Calculated properties

[HSE06] VS (#62): density of states within about 0.4 eV of the Fermi level = 0.489 states/eV per atom
[r²SCAN] Ti4MoV3C4 (#160): density of states within about 0.4 eV of the Fermi level = 0.777 states/eV per atom
[HSE06] SrCa3Au4Sb4 (Fmm2): density of states within about 0.4 eV of the Fermi level = 0.198 states/eV per atom
[r²SCAN] BaTaO3 (#65), in the SrTaO3 lattice: density of states within about 0.4 eV of the Fermi level = 0.219 states/eV per atom
[PBEsol] LuScCu4O8 (#82): density of states within about 0.4 eV of the Fermi level = 0.403 states/eV per atom, spin polarisation near the Fermi level = 28.20 %, shear modulus (Hill average) = 60.20 GPa, Young's modulus (Hill average) = 162.7 GPa, highest zone-centre vibration of the computed cell = 646.8 cm⁻¹, largest spin moment on one atom = 0.235 μB
[N12] ScAlGe (#11): density of states within about 0.4 eV of the Fermi level = 0.343 states/eV per atom
[TASK] CoNi3Ga4Ge4 (#121), -2.4% [110] uniaxial strain: density of states within about 0.4 eV of the Fermi level = 0.428 states/eV per atom
[r²SCAN] AuAgIn3Sn (#25): density of states within about 0.4 eV of the Fermi level = 0.351 states/eV per atom, highest zone-centre vibration of the computed cell = 147.1 cm⁻¹
[WC] MnSn2 (#140): density of states within about 0.4 eV of the Fermi level = 0.698 states/eV per atom, spin polarisation near the Fermi level = -21.92 %, largest spin moment on one atom = 2.722 μB; vs experiment: ordered moment 2.33 μB (for Mn)
[rVV10] Ga2NP (#8): density of states within about 0.4 eV of the Fermi level = 0.084 states/eV per atom, highest zone-centre vibration of the computed cell = 538.0 cm⁻¹
[PBEsol] BaCu (#194): density of states within about 0.4 eV of the Fermi level = 0.764 states/eV per atom
[LDA] MnCo3Se4 (#215): density of states within about 0.4 eV of the Fermi level = 0.959 states/eV per atom, spin polarisation near the Fermi level = -3.20 %, largest spin moment on one atom = 0.464 μB
[HSE06] Ta2CN (#38): density of states within about 0.4 eV of the Fermi level = 0.237 states/eV per atom
[r²SCAN] Hf4Ta2Nb2Si3Ge (#5): density of states within about 0.4 eV of the Fermi level = 0.448 states/eV per atom, highest zone-centre vibration of the computed cell = 366.9 cm⁻¹, energy of mixing from Hf2TaNbGe2 and Hf2TaNbSi2 in the Immm structure = -0.323 meV/atom
[r²SCAN] ScTa2Fe3 (#123): density of states within about 0.4 eV of the Fermi level = 0.607 states/eV per atom, spin polarisation near the Fermi level = 40.13 %, highest zone-centre vibration of the computed cell = 289.8 cm⁻¹, largest spin moment on one atom = 1.308 μB
[optPBE-vdW] Lu3Bi2SbO6 (C2/m) (remark: doubtful): density of states within about 0.4 eV of the Fermi level = 0.179 states/eV per atom
[HSE06] Ta3Si2 (#127): density of states within about 0.4 eV of the Fermi level = 0.414 states/eV per atom, highest zone-centre vibration of the computed cell = 484.2 cm⁻¹
[r²SCAN] GaBi (P4/nmm), on the lattice of InBi (remark: doubtful: it relaxed to a cell whose proportions differ from the given one's by over 8%): density of states within about 0.4 eV of the Fermi level = 0.450 states/eV per atom
[LDA] Ti2CO (#164), in the Ti2CN lattice: density of states within about 0.4 eV of the Fermi level = 0.459 states/eV per atom
[LDA] TiS (#194): density of states within about 0.4 eV of the Fermi level = 0.636 states/eV per atom
[r²SCAN+D3(BJ)-ATM] SrCa3Rh4Sn4 (#107): density of states within about 0.4 eV of the Fermi level = 0.618 states/eV per atom, energy of mixing from SrRhSn and CaRhSn in the P4/nmm structure = 5.218 meV/atom
[WC] V3W2 (#69): density of states within about 0.4 eV of the Fermi level = 1.061 states/eV per atom
[optPBE-vdW] ZrTi4HfN6 (P3m1): density of states within about 0.4 eV of the Fermi level = 0.413 states/eV per atom
[MS-B86bl] CuSb2 (#58): density of states within about 0.4 eV of the Fermi level = 0.456 states/eV per atom